1. Co (space group P6₃/mmc), (101̄0)[0001] shear loading, all other σ_ij = 0: GGA-PBEsol (remark: not checked against measurements) engineering shear strain at the peak stress 9.7 %
2. ZrS₂ (space group P3̄m1), 1T polytype, shearing of (0001) planes in the [11̄00] direction, other stresses allowed to relax: optB88-vdW (remark: not checked against measurements; the indices depend on the axes' setting, which may be turned 180° about c from the usual one) engineering shear strain at the peak stress 8.8 %
3. RhAl (space group Pm3̄m), (110)[11̄1] shear loading, all other σ_ij = 0: RPBE (remark: not checked against measurements) engineering shear strain at the peak stress 28 %
4. SiO₂ (space group P4₁2₁2), α-cristobalite type, shear plane (001), shear direction [010], other stresses relaxed to zero: RPBE (remark: not checked against measurements; the functionals may not fail in the same way; the crystal gives way abruptly) engineering shear strain at the peak stress 2.7 %
5. VN (space group Fm3̄m), (001)[110] shear loading, all other σ_ij = 0: RPBE (remark: not checked against measurements; in r2SCAN the structure is unstable, or nearly so, even before it's strained; earlier instabilities weren't tested) engineering shear strain at the peak stress 36.4 %
6. RhSi (space group P2₁3), B20 structure, (001)[110] slip system sheared, remaining stresses relaxed: RPBE (remark: not checked against measurements) engineering shear strain at the peak stress 19.2 %
7. Ni₃Al (space group Pm3̄m), L1₂, sheared along [11̄0] on (111), normal and other shear stresses relaxed: GGA-PBEsol (remark: not checked against measurements) engineering shear strain at the peak stress 16.2 %
8. VAl₃ (space group I4/mmm), D0₂₂, (010)[100] shear, other stress components relaxed: RPBE (remark: not checked against measurements) engineering shear strain at the peak stress 24.5 %
9. NbN (space group Fm-3m), in shear on (111) along [1-10], other stresses relaxed: r²SCAN (remark: not checked against measurements; in r2SCAN the structure is unstable, or nearly so, even before it's strained; earlier instabilities weren't tested) engineering shear strain at the peak stress 9.6 %
10. GaP (space group F4̄3m), (111)[11̄0] shear loading, all other σ_ij = 0: RPBE (remark: not checked against measurements) engineering shear strain at the peak stress 31.5 %
11. CaO (space group Fm-3m), in shear on (111) along [11-2], other stresses relaxed: RPBE (remark: not checked against measurements; in r2SCAN an instability sets in before the peak) engineering shear strain at the peak stress 42 %
12. AuSn (space group P6₃/mmc), NiAs-type crystal, [11̄00] shear loading on (0001), cell otherwise free to relax: RPBE (remark: not checked against measurements) engineering shear strain at the peak stress 13.1 %